Calculated properties

With LDA, we obtain for molybdenum monocarbide (P3m1, #156) (biaxial ε∥ = -1.5%, (0001) plane) (remark: doubtful) a strain energy per atom of 10.25 meV per atom.
Calculations on Sr3AsCl3 (Pm-3m, #221) with PBE+D3 yield a hole effective mass mh* harmonically averaged over directions of 0.366 m_0.
Calculations on Ga4PAs3 (Amm2, #38) with PET-OMat-S (machine-learned potential) (remark: without LO-TO splitting) yield a highest-frequency Γ mode without LO–TO splitting of 324 1/cm.
With HSE03, we obtain for an isolated sheet of W3Se4 a calculated band gap Eg of 0.00 eV.
With PBEsol, we obtain for CoPd3Cu2Sn6 (P-3m1, #164) (under uniaxial strain of -1% in the [0001] direction) a cell volume per atom of 18.6 Å3/atom.
With PBE, we obtain for MgZnAl4O8 (F-43m, #216) (pressurized to 5 GPa) a calculated direct band gap of 4.515 eV.
With optB88-vdW, we obtain for CuSnO2 (P4mm, #99) (remark: doubtful: it relaxed to a cell whose proportions differ from the given one's by over 8%) a near-Fermi-level density of states (DOS, window half-width ≈ 0.2 eV) of 0.459 states/eV per atom and a mean carrier speed at the Fermi energy of 3.171 10⁵ m/s.
With WC, we obtain for Ga2NP (P3m1, #156) a near-Fermi-level density of states (DOS, window half-width ≈ 0.2 eV) of 0.085 states/eV per atom.